Crystal & Symmetry & Method & Result \\
\hline
ordered SrMg$_{0.25}$Zn$_{0.75}$ & Pmm2 & r²SCAN & Bader partial charge averaged over Sr sites 1.21 e; Bader partial charge averaged over Mg sites -0.32 e; Bader partial charge averaged over Zn sites -1.51 e \\
YAg$_2$Al$_2$ & I4/mmm & r²SCAN & Bader partial charge averaged over Y sites 1.75 e; Bader partial charge averaged over Ag sites -2.03 e; Bader partial charge averaged over Al sites 1.15 e \\
BaMg$_4$Sn$_8$ & I4/mmm & r²SCAN & Bader partial charge averaged over Ba sites 1.21 e; Bader partial charge averaged over Mg sites 1.43 e; Bader partial charge averaged over Sn sites -0.87 e \\
LaMn$_{10}$Si$_2$ & C2 & r²SCAN & Bader partial charge averaged over La sites 1.29 e; Bader partial charge averaged over Mn sites 0.07 e; Bader partial charge averaged over Si sites -0.97 e \\
CoFeN$_2$ & R3m & r²SCAN & Bader partial charge averaged over Co sites 1.15 e; Bader partial charge averaged over Fe sites 1.36 e; Bader partial charge averaged over N sites -1.25 e \\
K$_2$Rh$_2$NpS$_6$ & C2/m & r²SCAN & Bader partial charge averaged over K sites 0.82 e; Bader partial charge averaged over Rh sites 0.60 e; Bader partial charge averaged over Np sites 1.97 e; Bader partial charge averaged over S sites -0.80 e \\
Nb$_3$SnB$_2$ & P6$_3$/mmc & r²SCAN & Bader partial charge averaged over Nb sites 1.23 e; Bader partial charge averaged over Sn sites -0.61 e; Bader partial charge averaged over B sites -1.53 e \\
Mn$_5$Rh$_3$ & Cmmm & r²SCAN & Bader partial charge averaged over Mn sites 0.58 e; Bader partial charge averaged over Rh sites -0.96 e \\
Ga$_3$Bi & P6$_3$/mmc & r²SCAN & Bader partial charge averaged over Ga sites 0.02 e; Bader partial charge averaged over Bi sites -0.07 e \\
Hf$_6$PdGa$_2$ & P$\bar{6}$2m & r²SCAN & Bader partial charge averaged over Hf sites 0.87 e; Bader partial charge averaged over Pd sites -2.15 e; Bader partial charge averaged over Ga sites -1.55 e \\
Sr2Pt3AgGe4 & P-4m2 & r²SCAN & Bader partial charge averaged over Sr sites 1.42 e; Bader partial charge averaged over Pt sites -1.13 e; Bader partial charge averaged over Ag sites -0.23 e; Bader partial charge averaged over Ge sites 0.19 e \\
La$_2$MgPd$_4$Sn$_3$ & P$\bar{4}$m2 & r²SCAN & Bader partial charge averaged over La sites 1.58 e; Bader partial charge averaged over Mg sites 1.49 e; Bader partial charge averaged over Pd sites -1.16 e; Bader partial charge averaged over Sn sites -0.01 e \\